DFT results

Calculations on the Ta_Zr defect in Ba3Zr2PbO9 (space group P-3m1) (1 out of 6) with DD-RSH-CAM (remark: doubtful: the run may have ended in a false, metastable or unconverged electronic or spin state) yield a calculated largest energy gap near the Fermi level of 4.123 eV.

Calculations on a (100)-oriented Pb2SeTe surface (space group Pmmn) (thickness t = 4.4 Å) with HSE yield an average distance from each atom to its closest neighbor of 2.875 Å, a slab thickness between the outermost nuclei of 2.304 Å and a closest atom–atom distance of 2.810 Å.

Calculations on a (100)-oriented CaFeNiSi2 surface (space group I-4m2) (thickness t = 5.8 Å) with GGA-PBEsol yield a workfunction of 4.0 eV.

With HSE, we obtain for a (001)-oriented Ba2GeO4 surface (space group I4/mmm) (thickness t = 6.5 Å) an average distance from each atom to its closest neighbor of 2.138 Å, a slab thickness between the outermost nuclei of 3.716 Å and a closest atom–atom distance of 1.847 Å.

Calculations on a (100)-oriented Mn3Si surface (space group Pmmn) (thickness t = 8.2 Å) with GGA-PBEsol (remark: doubtful) yield a DOS within ~0.2 eV of EF of 0.985 states/eV per atom, a spin polarisation near the Fermi level of -2.18 % and a maximum atom-resolved spin moment of 2.399 μB.

With PET-OMAD-S (machine-learned potential), we obtain for Sr2SiGeH12 (space group R-3m) a K0 of 43 GPa.

Calculations on Ru2SnPb3 (space group Fmm2) with OFR2 yield a cell volume per atom of 21 Å³ per atom.

With r²SCAN, we obtain for Ge substituting for Al (site 3 of 4) in InGaAl4Sb6 (space group P1) (1 in 8) a lattice parameter along the a axis of 4.423 Å, a lattice parameter b of 7.667 Å, a c-axis length of 11.66 Å, an average distance from the impurity site to the 4 nearest atoms of 2.729 Å and a relative change in volume per atom of 0.827 %.

With HSE, we obtain for Mn2Fe3Co2 (space group C2/m) (remark: doubtful: it includes the strain energy of another functional's geometry) a ΔHf of 0.0 eV atom⁻¹.

Calculations on Ti4Pt3 (space group R-3) with r²SCAN yield a lattice parameter along the a axis of 12.03 Å and a c-axis length of 5.310 Å.

With r2SCAN+SOC, we obtain for the (110) surface of Ir2AuZn3 (space group P4/mmm) (6.5 Å film) (remark: doubtful: it includes the strain energy of another functional's geometry) a specific surface energy of 1.6 J m-2.

Calculations on HfCoIn5 (space group P4/mmm) with HISS yield a DOS within ~0.4 eV of EF of 0.334 states/eV per atom.

With DFT-LDA, we obtain for the V_Cs^0 defect in CsAuZnSe2 (space group C2/m) (30-atom simulation cell) (remark: doubtful) a net spin magnetisation per cell of 0.001 μB and a maximum atom-resolved spin moment of 0.000 μB.

With TM, we obtain for the H_i^0 defect in Sc5Ir3 (space group P-1) (32-atom simulation cell) a DOS within ~0.4 eV of EF of 0.699 states/eV per atom.

With PBEsol+SOC, we obtain for a (11-20)-oriented IrCo2Pt surface (space group R-3m) (thickness t = 5.3 Å) a workfunction of 4.9 eV.

Calculations on BaBiS2F (space group P4/nmm) with GGA-PBEsol yield a hole effective mass (harmonic mean over directions) of 0.327 mₑ.

Calculations on a neutral K vacancy (12-fold site) in K3NiO2 (space group P42/mnm) (24-atom cell) with r²SCAN yield a net spin magnetisation per cell of 5 μB and a maximum atom-resolved spin moment of 1.071 μB.

Calculations on TaPd3 (space group P63/mmc) with PET-OMat-S (machine-learned potential) yield a C44 of 60.99 GPa, a Poisson's ratio from the Hill-averaged bulk and shear moduli of 0.324, a longitudinal sound speed in the polycrystalline material of 4.911 km s⁻¹, a transverse elastic wave velocity in the polycrystal of 2.506 km s⁻¹ and a Debye temperature (elastic) of 335.1 K.

Calculations on a (100)-oriented NaNpCO5 surface (space group Pmn21) (thickness t = 4.9 Å) with HISS yield a magnetic moment of 0.2 μ_B/atom.

Calculations on the S_Se^0 defect (site 3 of 3) in Cd3ZnSSe3 (space group Pm) (vs. pure elements, 32 atoms/cell) with GGA-PBEsol yield an E_f of -0.2 eV.

With GGA-PBEsol, we obtain for a (11-20)-oriented B5PAs3Sb surface (space group R3m) (thickness t = 6.8 Å) an EA of 4.8 eV.

With MACE-MPA-0 (machine-learned potential), we obtain for Zr4N5 (space group I4/m) a softest optical mode frequency at q = 0 (negative if unstable) of 99.65 cm^-1.

Calculations on Zr6CoSi2 (space group P31m) with GGA-PBEsol yield a DOS within ~0.4 eV of EF of 1.019 states/eV per atom.

Calculations on a (11-20)-oriented CsAcS2 surface (space group R-3m) (thickness t = 6.6 Å) with HLE17 yield an EA of 2.1 eV.

With N12, we obtain for a (110)-oriented Sr5AgZn4 surface (space group P4/mmm) (thickness t = 8.1 Å) a DOS within ~0.2 eV of EF of 0.873 states/eV per atom.

With HSEsol, we obtain for the (010) surface of Hf2NbAl (space group Cmcm) (14.8 Å film) a calculated electronic band gap of 0.0 eV.

Calculations on the V_Zn^0 defect in MgZn3Se4 (space group P-43m) (32-atom simulation cell) with r2SCAN+rVV10 (remark: doubtful: the moment doesn't fit the electron count, so bands are partly filled on this k-mesh) yield a calculated largest energy gap near the Fermi level of 2.091 eV and a calculated electronic gap between occupied and empty levels of 0.000 eV.

Calculations on Nb substituting for Zr (site 3 of 3) in Zr5Ti3N8 (space group P4/mmm) (20% Nb) with r²SCAN yield a DOS within ~0.4 eV of EF of 0.378 states/eV per atom.

With r2SCAN+D3(BJ)-ATM, we obtain for a (100)-oriented Zr6PtPd surface (space group I4/mmm) (thickness t = 7.0 Å) a workfunction of 3.8 eV.

Calculations on NbSi7N8O4 (space group P1) (middle pair) with HISS yield a calculated electronic gap between occupied and empty levels of 2.964 eV, a net spin magnetisation per cell of 2 μB and a maximum atom-resolved spin moment of 0.503 μB.

With PBEsol+DMFT, we obtain for the Ti_Lu defect (8-fold site) in Lu5Sn3 (space group P63/mcm) (5% Ti substitution) a long-time d-shell moment in the paramagnet (maximum over sites) of 0.839 μB and a max. d-shell μ_inst of 1.800 μB.

Calculations on the (110) surface of Cs2KNiF6 (space group Fm-3m) (6.3 Å film) with GGA-PBEsol yield an EA of 4.3 eV.